Simulation summary

WNbSe3Te [Pm] | rev-vdW-DF2 | density of electronic states g(E) within roughly 0.4 eV on either side of the Fermi level: 0.422 states/eV per atom
SnWS2Se2 [P3m1] | rev-vdW-DF2 | density of electronic states g(E) within roughly 0.4 eV on either side of the Fermi level: 0.255 states/eV per atom
Zr2Ti2CN3 [R3m], neutral N vacancy (site 2 of 3), 32-atom cell | r2SCAN meta-GGA | density of electronic states g(E) within roughly 0.4 eV on either side of the Fermi level: 0.348 states/eV per atom
WNbSe4 [P-6m2], chlorine dopant on a selenium site (next to 3 W), 6.25% Cl | PBE+D3(BJ) | density of electronic states g(E) within roughly 0.4 eV on either side of the Fermi level: 0.383 states/eV per atom
In5CuNi6 [Pmm2], lead dopant on an indium site (site 5 of 5), 20% Pb | revPBE | density of electronic states g(E) within roughly 0.4 eV on either side of the Fermi level: 0.498 states/eV per atom
W2MoNbS8 [P-6m2], Sb substituting for W, 1 in 6 | PBE+D3(BJ) | density of electronic states g(E) within roughly 0.4 eV on either side of the Fermi level: 0.265 states/eV per atom
MoW2NbSe8 [Pmm2] | PBE+D3(BJ) (remark: doubtful) | density of electronic states g(E) within roughly 0.4 eV on either side of the Fermi level: 0.283 states/eV per atom
MoTiSe4 [P-6m2], tantalum dopant on a molybdenum site, 1 in 4 | r²SCAN+D3(BJ) | density of electronic states g(E) within roughly 0.4 eV on either side of the Fermi level: 0.383 states/eV per atom
Fe2Co3Ni3 [P-4m2], Au substituting for Co (next to 2 Co, 4 Fe and 6 Ni), 1 in 12 | DFT (PBEsol) | density of electronic states g(E) within roughly 0.4 eV on either side of the Fermi level: 0.863 states/eV per atom | total spin moment per cell: 46.12 μ_B | largest atomic spin magnetic moment: 2.725 μ_B
hexagonal WC [P-6m2], under -1.5% of biaxial strain in the (0001) plane | DFT (PBEsol) (remark: doubtful: the average over energy may be far from the value at the Fermi level itself, and can even change the other way) | density of electronic states g(E) within roughly 0.4 eV on either side of the Fermi level: 0.143 states/eV per atom
MoTiC [I-4m2] | DFT-LDA | density of electronic states g(E) within roughly 0.4 eV on either side of the Fermi level: 0.627 states/eV per atom
TiMo7N8 [P3m1], F substituting for N (site 2 of 4), 1 in 16 | DFT (PBE) | density of electronic states g(E) within roughly 0.4 eV on either side of the Fermi level: 0.432 states/eV per atom
AuPb3Ag3Sb [Pmm2], bismuth dopant on an antimony site, 1 in 4 | DFT (PBE) | density of electronic states g(E) within roughly 0.4 eV on either side of the Fermi level: 0.398 states/eV per atom
Ru2ThB2 [Fddd] | DFT-LDA | density of electronic states g(E) within roughly 0.4 eV on either side of the Fermi level: 0.367 states/eV per atom
GeSn3 [P2/m], neutral germanium monovacancy, 32-atom cell | DFT-LDA | density of electronic states g(E) within roughly 0.4 eV on either side of the Fermi level: 0.242 states/eV per atom
IrTiSi [Pnma] | DFT-LDA | density of electronic states g(E) within roughly 0.4 eV on either side of the Fermi level: 0.645 states/eV per atom